First-principles data

Ga on Si's site near the interface of SiO2 on the polar faces of GaN (2.5 Å into the amorphous SiO2 from interface 1, the Ga face, (0001), of GaN against SiO2, at a site bonded to 4 O) was studied in r2SCAN (remark: one site in one model; shallow levels aren't counted), where its charge state stable throughout the band gap of GaN equals -1 e.